First-principles data

| compound | space group | functional | result |
|---|---|---|---|
| Sc$_6$Pt$_2$O | P2$_1$/c, No. 14 | r2SCAN | d$_{NN}$(Sc–O) 2.20 angstrom; d$_{NN}$(Sc–Pt) 2.73 angstrom |
| ordered SrMg$_{0.5}$Zn$_{1.5}$ | Imm2, No. 44 | r2SCAN | distance between nearest zinc atoms 2.54 angstrom; d$_{NN}$(Mg–Zn) 2.74 angstrom; d$_{NN}$(Sr–Zn) 3.40 angstrom |
| Mg$_2$ZrPt$_3$ | P4/mmm, No. 123 | r2SCAN | d$_{NN}$(Mg–Pt) 2.72 angstrom; d$_{NN}$(Zr–Pt) 2.88 angstrom |
| BaAg$_2$Ga | R-3m, No. 166 | r2SCAN | d$_{NN}$(Ag–Ga) 2.71 angstrom; d$_{NN}$(Ba–Ag) 3.38 angstrom |